DFT results

Crystal  Symmetry  Method  Result
Ag4LaBa  #47  r2SCAN  average Bader charge of Ba 1.23 e; average Bader charge of La 1.52 e; average Bader charge of Ag -0.69 e
PtMg2Si  #194  r2SCAN  average Bader charge of Mg 1.58 e; average Bader charge of Pt -3.12 e; average Bader charge of Si -0.03 e
Rb5O2Br  #63  r2SCAN+rVV10  average Bader charge of Rb 0.76 e; average Bader charge of O -1.49 e; average Bader charge of Br -0.85 e
Sn2Pd3RhLa2  #156  r2SCAN  average Bader charge of La 1.56 e; average Bader charge of Rh -0.95 e; average Bader charge of Pd -0.81 e; average Bader charge of Sn 0.12 e